formula; space group; functional; result
Mn7Ru; Im-3m; HSE; "density of states within about 0.2 eV of the Fermi level 0.568 states/eV per atom; spin polarisation near the Fermi level -39.09 %; largest spin moment on one atom 4.314 μB"
orthorhombic SrCu2O3; #65; DFT-LDA; density of states within about 0.2 eV of the Fermi level 0.306 states/eV per atom
RbZn2I5; C2; M05-2X; calculated smallest direct gap 6.661 eV
tetragonal ZrCoGa5; #123; HSE; density of states within about 0.2 eV of the Fermi level 0.271 states/eV per atom